Computed values

formula; symmetry; case; theory; remark; result
Sr2MgIr3Sb4; #115; neutral antimony vacancy (site 1 of 3), calculated in a cell of 30 atoms; GGA-PBEsol; -; electronic density of states near the Fermi level (within about 0.4 eV) 0.560 states/eV per atom
AsS2; -; neutral arsenic antisite on the sulfur site (next to 1 S) in a sheet, supercell of 30 atoms, under sulfur-rich conditions; vdW-DF2; doubtful: it includes the strain energy of another functional's geometry; defect formation enthalpy ΔH_f 1.11 eV
TiRh2Sn; #139; tungsten-for-titanium substitution, 1 out of 8; HSE; -; substitution energy 3.17 eV
V3W3Ge2; R32; (10-10) surface, 3.9 Å film; GGA-PBEsol; -; specific surface energy 2.71 J/m^2